Task: estimate the r2SCAN+rVV10 result for a Ga atom (in C2H6Ga; bonded to 2 C, and to F and O of the surface) of reacted GaMe3 (split into C2H6Ga (on F and O) and CH3 (on Zn)) on fluorinated w-ZnO(10-10), 11.9 F nm⁻² (coverage 0.75 per nm²) (remark: the surface is metastable, as it has a lower form; other products may be lower).
Answer: distance from Ga to its nearest bonded C neighbour 1.94 Å, d_max(Ga–C) 1.95 Å, distance from adsorbate Ga to the bonded surface F atom 1.95 Å, distance from adsorbate Ga to the bonded surface O atom 2.03 Å and vertical distance above the highest heavy atom of the adsorbate-free surface 0.3 Å